- HfVTi₂N₄ (#25): DFT-HSE06 ΔH_f -1.52 eV per atom